DFT results

Calculations on monoclinic Ag2C9Mg4Mo6Ta6 in C2/m with r2SCAN-L yield a net spin moment of 0.00 μB per atom. Calculations on monoclinic LiO5SiTa in P21/c with r2SCAN meta-GGA yield a net spin moment of 0.00 μB per atom. Calculations on rhombohedral ordered Hg0.2Cd0.8Te in R3m with HSE06+D3 yield a net spin moment of 0.00 μB per atom. Calculations on hexagonal Pd2Si (palladium silicide) in P-62m with r2SCAN meta-GGA yield a net spin moment of 0.00 μB per atom. With r2SCAN meta-GGA, we obtain for tetragonal Cu5MoRe3Te16 in P-42m a net spin moment of 0.00 μB per atom. With DFT (PBEsol), we obtain for tetragonal HfN3Zr2 in I4/mmm a net spin moment of 0.00 μB per atom. Calculations on monoclinic CaLi4Mo3O12 in P2/c with r2SCAN meta-GGA yield a net spin moment of 0.00 μB per atom. Calculations on orthorhombic Ba3Ge4 in Immm with r2SCAN+rVV10 yield a net spin moment of 0.00 μB per atom. Calculations on orthorhombic BeMgO12P4 in C2221 with r2SCAN meta-GGA yield a net spin moment of 0.00 μB per atom. Calculations on tetragonal Ga6TiV in P4/mmm with r2SCAN+rVV10 (remark: the magnetic order is undecided) yield a net spin moment of 0.01 μB per atom. With r2SCAN meta-GGA, we obtain for hexagonal Er6INi5Si5 in P-6m2 (remark: 4f moments left out) a net spin moment of 0.00 μB per atom. With r2SCAN meta-GGA, we obtain for rhombohedral BaC12O8Zr16 in R-3m a net spin moment of 0.00 μB per atom. With r2SCAN meta-GGA, we obtain for tetragonal F4Gd2LiMg2NaO8Si2 in I41/acd (remark: the magnetic order is undecided) a net spin moment of 0.00 μB per atom. Calculations on orthorhombic N8Si7 in Imm2 with r2SCAN meta-GGA yield a net spin moment of 0.00 μB per atom. Calculations on trigonal Co15Cu3GePt5 in P-3m1 with r2SCAN meta-GGA (remark: the magnetic order is undecided) yield a net spin moment of 1.25 μB per atom. With r2SCAN meta-GGA, we obtain for ScCuGe in P-62m a net spin moment of 0.00 μB per atom.